Relaxed structures from a DFT study of Mn substituting for Ti at the (131) twin boundary in C54 TiSi2

They can include metastable forms and reference structures, such as a clean host or a free molecule. Learned potentials proposed many of the starting structures, and made any amorphous part.

A slab (MnSi96Ti47, net moment 1.4 μB), relaxed in r2SCAN with the first 24 atoms held:
144
Lattice="6.2638 7.4844 0 -3.5063 7.4844 0 0 0 38.73" pbc="T T F"
Si 1.315 4.378 17.936
Si 2.694 11.862 17.936
Ti 0.093 6.913 18.009
Ti 4.978 6.913 18.009
Si -1.007 9.375 18.069
Si 3.877 9.375 18.069
Si -2.359 6.437 18.291
Si 2.526 6.437 18.291
Si 0.026 1.689 18.4
Si 1.405 9.173 18.4
Ti -1.11 4.064 18.481
Ti 0.269 11.548 18.481
Ti 1.395 2.971 20.236
Si 0.334 5.364 20.227
Ti 2.774 10.455 20.236
Si 1.713 12.848 20.227
Si -0.907 8.068 20.274
Si 3.978 8.069 20.274
Si 0.205 0.783 20.758
Ti -2.143 5.876 20.789
Ti 2.742 5.876 20.789
Si 1.584 8.267 20.758
Si -1.062 3.403 20.951
Si 0.317 10.887 20.951
Si 1.171 1.964 6.511
Si 3.577 7.01 6.529
Si -1.234 7.094 6.511
Ti 1.346 11.957 6.534
Ti 0.013 4.523 6.56
Si 2.329 9.39 6.577
Si 1.152 6.776 7.04
Si 2.552 14.195 7.031
Si 2.441 3.993 7.104
Ti 4.921 9.154 7.07
Si 3.786 11.507 7.112
Mn 0.015 9.125 7.318
Si -1.229 5.586 8.663
Si 3.671 5.558 8.694
Si -0.02 2.969 8.797
Ti -2.392 7.988 8.793
Ti 2.484 7.983 8.836
Si 1.328 10.436 8.852
Ti 1.22 5.141 9.291
Si -1.123 10.134 9.34
Si 3.78 10.148 9.272
Ti 2.593 12.612 9.293
Si 0.043 7.597 9.409
Si 4.938 7.613 9.362
Si -0.06 1.5 11.054
Ti -1.223 3.977 11.064
Si 2.485 6.449 11.107
Si -2.405 6.453 11.09
Si 1.317 8.989 11.066
Ti 0.157 11.458 11.076
Si 0.044 6.113 11.615
Si 4.93 6.115 11.609
Ti 3.766 8.594 11.642
Si 1.218 3.592 11.658
Ti -1.122 8.589 11.655
Si 2.6 11.077 11.66
Si 2.493 4.987 13.313
Si 3.873 12.474 13.308
Ti 1.316 7.46 13.367
Ti 6.201 7.462 13.359
Si 0.149 9.937 13.402
Si 5.035 9.937 13.392
Si 1.216 2.111 13.9
Ti 0.053 4.592 13.93
Si 2.596 9.594 13.897
Ti 1.434 12.077 13.929
Si -1.126 7.067 13.967
Si 3.76 7.068 13.964
Ti 2.491 3.461 15.628
Si 0.143 8.467 15.633
Si 5.029 8.468 15.629
Ti 3.87 10.946 15.625
Si 1.339 5.948 15.661
Si 2.719 13.435 15.657
Si 0.044 3.075 16.225
Si -1.095 5.59 16.161
Si 3.791 5.59 16.159
Si 1.424 10.56 16.224
Ti -2.292 8.088 16.256
Ti 2.593 8.087 16.255
Ti 0.248 6.984 22.455
Ti 5.133 6.984 22.455
Si -0.93 9.443 22.499
Si 3.955 9.443 22.5
Si 1.447 4.512 22.565
Si 2.826 11.997 22.565
Ti 0.143 2.383 23.06
Si -1.001 4.841 23.061
Si 3.884 4.841 23.061
Si -2.201 7.376 23.122
Si 2.684 7.376 23.122
Ti 1.522 9.868 23.06
Ti 2.596 3.526 24.824
Si 1.423 5.995 24.792
Si 0.268 8.531 24.841
Si 5.153 8.531 24.841
Ti 3.975 11.011 24.824
Si 2.802 13.479 24.792
Si -2.178 8.865 25.339
Si 2.707 8.865 25.339
Si 0.155 3.911 25.411
Ti -1.019 6.394 25.376
Ti 3.866 6.394 25.376
Si 1.534 11.395 25.411
Si -1.113 2.519 27.073
Si -2.29 5.048 27.125
Si 2.595 5.048 27.125
Ti -3.453 7.524 27.082
Ti 1.432 7.524 27.082
Si 0.266 10.003 27.073
Si 0.152 5.39 27.642
Si 1.53 12.874 27.642
Ti 1.332 2.906 27.659
Si -1.014 7.916 27.688
Si 3.871 7.916 27.688
Ti 2.71 10.391 27.659
Si 0.069 1.584 29.441
Ti -1.112 4.067 29.435
Si -2.291 6.535 29.37
Si 2.594 6.535 29.37
Si 1.448 9.069 29.441
Ti 0.267 11.551 29.435
Ti 0.148 6.909 29.939
Ti 5.033 6.909 29.939
Si -0.975 9.386 29.919
Si 3.91 9.386 29.919
Si 1.335 4.485 30.039
Si 2.714 11.969 30.038
Si 0.07 2.947 31.632
Ti -2.275 8.082 31.644
Ti 2.61 8.082 31.644
Si 1.448 10.432 31.633
Si -1.154 5.636 31.718
Si 3.731 5.636 31.718
Ti 2.527 3.413 32.197
Si 1.288 5.928 32.205
Si 0.145 8.35 32.237
Si 5.03 8.35 32.237
Ti 3.906 10.897 32.197
Si 2.667 13.413 32.205

A slab (MnSi96Ti47, net moment 3.3 μB), relaxed in r2SCAN with the first 24 atoms held:
144
Lattice="6.2638 7.4844 0 -3.5063 7.4844 0 0 0 38.73" pbc="T T F"
Si 1.315 4.378 17.936
Si 2.694 11.862 17.936
Ti 0.093 6.913 18.009
Ti 4.978 6.913 18.009
Si -1.007 9.375 18.069
Si 3.877 9.375 18.069
Si -2.359 6.437 18.291
Si 2.526 6.437 18.291
Si 0.026 1.689 18.4
Si 1.405 9.173 18.4
Ti -1.11 4.064 18.481
Ti 0.269 11.548 18.481
Ti 1.395 2.971 20.236
Si 0.334 5.364 20.227
Ti 2.774 10.455 20.236
Si 1.713 12.848 20.227
Si -0.907 8.068 20.274
Si 3.978 8.069 20.274
Si 0.205 0.783 20.758
Ti -2.143 5.876 20.789
Ti 2.742 5.876 20.789
Si 1.584 8.267 20.758
Si -1.062 3.403 20.951
Si 0.317 10.887 20.951
Si 1.093 1.936 6.495
Ti -0.034 4.476 6.538
Si -1.267 6.989 6.533
Si 3.618 6.989 6.533
Si 2.472 9.42 6.495
Ti 1.345 11.96 6.538
Si 1.173 6.692 7.026
Si 2.552 14.176 7.026
Si 2.395 4.011 7.105
Ti 0.053 9.141 7.096
Ti 4.938 9.141 7.096
Si 3.773 11.496 7.105
Si -1.223 5.549 8.694
Si 3.663 5.549 8.694
Si -0.026 2.968 8.813
Ti -2.409 7.976 8.79
Ti 2.476 7.976 8.79
Si 1.352 10.452 8.813
Ti 1.216 5.13 9.306
Si -1.107 10.135 9.293
Si 3.777 10.135 9.293
Ti 2.595 12.615 9.306
Si 0.038 7.598 9.369
Si 4.923 7.598 9.369
Si -0.062 1.495 11.052
Ti -1.227 3.973 11.074
Si -2.403 6.454 11.096
Si 2.482 6.454 11.096
Si 1.316 8.979 11.051
Ti 0.152 11.458 11.074
Si 0.042 6.115 11.611
Si 4.927 6.115 11.611
Ti -1.122 8.591 11.649
Ti 3.763 8.591 11.649
Si 1.215 3.588 11.653
Si 2.594 11.073 11.653
Si 2.49 4.988 13.308
Si 3.869 12.472 13.308
Ti 1.314 7.462 13.361
Ti 6.199 7.462 13.361
Si 0.15 9.936 13.394
Si 5.035 9.936 13.394
Si 1.216 2.11 13.899
Ti 0.051 4.591 13.93
Si 2.595 9.594 13.899
Ti 1.429 12.076 13.93
Si -1.127 7.067 13.966
Si 3.758 7.067 13.966
Ti 2.49 3.461 15.626
Si 0.143 8.467 15.631
Si 5.028 8.467 15.631
Ti 3.869 10.946 15.626
Si 1.339 5.949 15.657
Si 2.718 13.433 15.657
Si 0.044 3.076 16.224
Si -1.095 5.59 16.16
Si 3.79 5.59 16.16
Si 1.423 10.56 16.224
Ti -2.293 8.087 16.256
Ti 2.592 8.087 16.256
Ti 0.247 6.984 22.456
Ti 5.131 6.985 22.455
Si -0.93 9.443 22.499
Si 3.954 9.444 22.5
Si 1.447 4.513 22.566
Si 2.825 11.998 22.565
Ti 0.142 2.384 23.06
Si -1.002 4.841 23.06
Si 3.883 4.843 23.063
Si -2.202 7.376 23.122
Si 2.683 7.377 23.123
Ti 1.52 9.869 23.061
Ti 2.595 3.526 24.825
Si 1.422 5.995 24.79
Si 0.267 8.53 24.84
Si 5.15 8.534 24.843
Ti 3.972 11.012 24.825
Si 2.799 13.481 24.792
Si -2.18 8.865 25.338
Si 2.705 8.869 25.341
Si 0.153 3.911 25.41
Ti -1.022 6.394 25.375
Ti 3.862 6.399 25.381
Si 1.533 11.397 25.414
Si -1.118 2.52 27.073
Si -2.293 5.049 27.126
Si 2.594 5.048 27.127
Ti -3.458 7.525 27.084
Ti 1.431 7.524 27.079
Si 0.266 9.999 27.066
Si 0.147 5.391 27.633
Si 1.53 12.882 27.649
Ti 1.328 2.904 27.66
Si -1.017 7.914 27.685
Si 3.87 7.92 27.698
Ti 2.706 10.395 27.67
Ti -1.114 4.07 29.436
Si -2.297 6.534 29.369
Si 2.594 6.541 29.381
Ti 0.271 11.541 29.41
Si 0.057 1.598 29.46
Si 1.45 9.077 29.458
Ti 0.147 6.913 29.937
Si -0.978 9.345 29.871
Si 3.901 9.393 29.936
Si 1.32 4.501 29.974
Ti 5.027 6.915 29.97
Si 2.705 11.977 30.057
Si 0.089 2.975 31.634
Si -1.128 5.618 31.732
Si 3.695 5.608 31.73
Ti -2.28 8.079 31.66
Ti 2.594 8.079 31.659
Si 1.433 10.431 31.663
Mn 2.537 3.426 31.957
Si 1.264 5.982 32.232
Ti 3.898 10.918 32.218
Si 2.637 13.389 32.224
Si 0.134 8.379 32.256
Si 5.022 8.404 32.251

A slab (MnSi96Ti47, net moment 1.1 μB), relaxed in r2SCAN with the first 24 atoms held:
144
Lattice="6.2638 7.4844 0 -3.5063 7.4844 0 0 0 38.73" pbc="T T F"
Si 1.315 4.378 17.936
Si 2.694 11.862 17.936
Ti 0.093 6.913 18.009
Ti 4.978 6.913 18.009
Si -1.007 9.375 18.069
Si 3.877 9.375 18.069
Si -2.359 6.437 18.291
Si 2.526 6.437 18.291
Si 0.026 1.689 18.4
Si 1.405 9.173 18.4
Ti -1.11 4.064 18.481
Ti 0.269 11.548 18.481
Ti 1.395 2.971 20.236
Si 0.334 5.364 20.227
Ti 2.774 10.455 20.236
Si 1.713 12.848 20.227
Si -0.907 8.068 20.274
Si 3.978 8.069 20.274
Si 0.205 0.783 20.758
Ti -2.143 5.876 20.789
Ti 2.742 5.876 20.789
Si 1.584 8.267 20.758
Si -1.062 3.403 20.951
Si 0.317 10.887 20.951
Si 1.09 1.936 6.495
Ti -0.037 4.475 6.539
Si -1.27 6.989 6.533
Si 3.615 6.989 6.533
Si 2.468 9.419 6.495
Ti 1.342 11.96 6.538
Si 1.17 6.691 7.026
Si 2.548 14.175 7.026
Si 2.391 4.011 7.105
Ti 0.05 9.141 7.096
Ti 4.935 9.141 7.096
Si 3.77 11.495 7.105
Si -1.226 5.548 8.695
Si 3.659 5.548 8.695
Si -0.03 2.968 8.813
Ti -2.412 7.976 8.79
Ti 2.473 7.976 8.791
Si 1.349 10.452 8.813
Ti 1.213 5.13 9.306
Si -1.111 10.134 9.293
Si 3.774 10.134 9.293
Ti 2.591 12.614 9.306
Si 0.035 7.598 9.37
Si 4.92 7.598 9.369
Si -0.065 1.495 11.052
Ti -1.23 3.973 11.074
Si -2.406 6.454 11.095
Si 2.479 6.454 11.095
Si 1.314 8.979 11.052
Ti 0.149 11.457 11.074
Si 0.04 6.115 11.611
Si 4.924 6.115 11.611
Ti -1.124 8.591 11.649
Ti 3.76 8.591 11.649
Si 1.213 3.588 11.653
Si 2.591 11.073 11.653
Si 2.488 4.987 13.308
Si 3.867 12.472 13.308
Ti 1.312 7.462 13.361
Ti 6.197 7.462 13.361
Si 0.148 9.935 13.394
Si 5.033 9.935 13.394
Si 1.214 2.11 13.899
Ti 0.049 4.591 13.931
Si 2.593 9.594 13.899
Ti 1.428 12.075 13.931
Si -1.129 7.067 13.966
Si 3.756 7.067 13.966
Ti 2.49 3.461 15.626
Si 0.142 8.467 15.632
Si 5.027 8.467 15.631
Ti 3.868 10.946 15.626
Si 1.338 5.949 15.658
Si 2.717 13.433 15.657
Si 0.043 3.076 16.224
Si -1.096 5.591 16.16
Si 3.789 5.591 16.16
Si 1.422 10.56 16.224
Ti -2.294 8.087 16.256
Ti 2.591 8.087 16.256
Ti 0.245 6.984 22.455
Ti 5.131 6.985 22.457
Si -0.93 9.444 22.498
Si 3.954 9.443 22.498
Si 1.446 4.514 22.567
Si 2.823 11.997 22.564
Ti 0.141 2.385 23.062
Si -1.004 4.841 23.062
Si 3.882 4.842 23.06
Si -2.202 7.376 23.122
Si 2.683 7.377 23.12
Ti 1.52 9.869 23.064
Ti 2.592 3.531 24.826
Si 1.419 6 24.792
Si 0.265 8.53 24.843
Si 5.153 8.528 24.836
Ti 3.971 11.009 24.825
Si 2.799 13.479 24.787
Si -2.179 8.869 25.337
Si 2.702 8.859 25.335
Si 0.152 3.917 25.413
Ti -1.026 6.394 25.378
Ti 3.863 6.392 25.379
Si 1.529 11.395 25.404
Si -1.117 2.519 27.067
Si -2.304 5.058 27.127
Si 2.581 5.053 27.141
Ti -3.457 7.518 27.075
Ti 1.435 7.521 27.092
Si 0.254 10.002 27.057
Si 0.136 5.386 27.641
Si 1.521 12.877 27.64
Ti 1.319 2.901 27.665
Si -1.021 7.919 27.687
Si 3.873 7.922 27.667
Ti 2.703 10.39 27.652
Si 2.623 6.528 29.339
Ti -1.148 4.057 29.432
Si -2.339 6.523 29.361
Si 1.417 9.076 29.421
Ti 0.241 11.555 29.425
Si 0.033 1.554 29.45
Mn 5.028 6.929 29.842
Si -1.003 9.388 29.91
Si 3.861 9.389 29.88
Si 1.307 4.498 30.044
Ti 0.142 6.921 29.955
Si 2.685 11.942 29.983
Si 0.059 2.921 31.609
Ti -2.284 8.087 31.622
Ti 2.562 8.116 31.611
Si -1.175 5.643 31.723
Si 3.738 5.793 31.678
Si 1.423 10.446 31.654
Si 5 8.22 32.106
Ti 3.891 10.898 32.14
Si 2.628 13.437 32.08
Ti 2.512 3.464 32.157
Si 1.303 5.919 32.189
Si 0.11 8.378 32.238
